First-principles data

At the r2SCAN meta-GGA level, an In atom (bonded to 5 O; 3.79 Å from the defect) at an O vacancy holding two H (charge +2; as one H on metal and a hydroxyl; the missing O was bonded to 2 In and 1 Zn; nearest metals In at 2.0 Å, In at 2.3 Å, Zn at 2.7 Å, Ga at 3.4 Å and Ga at 3.6 Å) in a-InGaZnO<sub>4</sub> (remark: such values missed their lab check, which had only other elements; a learned potential made the glass; the structure isn't a minimum in HSE06) shows a QCC C_Q for In-115 of 214 MHz and a η<sub>Q</sub> of 0.59. According to transition-state theory on rev-vdW-DF2//r²SCAN+rVV10, the reaction O-H* + RuCpEt(CO)2 → O-RuEt(CO)2* + CpH (RuCpEt(CO)2 = dicarbonyl(cyclopentadienyl)(ethyl)ruthenium) at a full inhibitor layer of bis(dimethylamino)dimethylsilane (bound by SiMe2(NMe2)2 + H* → SiC4H12N* + C2H7N; 0.7 per nm²) on methylated amorphous SiO2 (a model of SiOCH), with 2.8 Si-CH3 and 1.4 OH per nm² (1.45 nm² cell, gas at 10 Pa) (remark: not checked against measurements; one patch of a glass that a learned potential made; the slab may have a lower form; with estimated vibrations) has an Arrhenius activation energy at 250 °C, relative to the adsorbed state of 1.66 eV, a log10 of the first-order rate constant for reaction of the adsorbed species, in s⁻¹, at 250 °C of -3.6, a decadic logarithm of the reverse reaction rate constant, k in s⁻¹, at 250 °C of 11.2, an Arrhenius activation energy for desorption of the gaseous product at 250 °C of 0.64 eV, a log10[k<sub>des</sub>(product) (s⁻¹)] at 250 °C of 11.4 and a log10 of the reaction probability per surface collision at 250 °C of -17.1. According to RPBE, C-decorated (21-31) twin boundary in hcp Ru (Γ = 1/0.93 atoms/nm²) (remark: only its sign in r2SCAN was checked against measurements) has a free-surface minus interface segregation energy per solute atom (Rice-Wang, negative = embrittling), with the most stable site on either fracture surface of -0.64 eV. According to PBEsol ΔSCF on r²SCAN geometries, Al on Hf's site next to Al on Hf's site in monoclinic HfO2 (P21/c) (charge 0, atom: Al with 6 O at 1.83 to 2.20 Å, part of the defect) (remark: such values missed their lab check, which had only other elements) has an Al 2p core-level shift with respect to Al_Hf in the -1 charge state of -0.41 eV.